Simulation summary

Cs2LiBiO3 [Pnma] | HSE06 | calculated band gap: 3.67 eV
(30-32) DyPtIn surface [P-62m, #189] | r2SCAN | surface energy: 1.23 J/m²
MgH$_{2}$ [P-31m, #162] | HSE06 | net moment: 0.00 μB per atom
scheelite-type SrCrO$_{4}$ | r2SCAN | density: 4.08 g/cm³ | energy above competing phases: 14 meV/atom | cohesive energy: 5.31 eV/atom [experimental value: SrCrO4 (monoclinic, P21/c): density = 3.895 g/cm³ (288 K)]